bare TiN(100), reaction SiMe2(C2H4CF3)(NMe2) → SiMe2(C2H4CF3)* + NMe2* (SiMe2(C2H4CF3)(NMe2) = (dimethylamino)dimethyl(3,3,3-trifluoropropyl)silane), 1.16 nm² cell; r²SCAN+rVV10; d_TS(Si–N) of the bond cleaved in the reaction: 1.98 angstrom; lower bound on the magnitude of the imaginary vibrational frequency at the transition state: 98 cm^-1